Al₄In₂N₃P₃ (P3m1) was studied in r²SCAN, where its atomic volume equals 16.7 Å3/atom.